Calculations on the Σ5 (310)[001] symmetric tilt coincidence-site-lattice boundary in CsCl-type RhAl with Rh occupying the Al site (0.84 nm² per antisite atom) with DFT-PBEsol (remark: not checked against measurements) yield a segregation energy from a substitutional site in bulk RhAl (negative if bound) (most stable site) of -0.95 eV.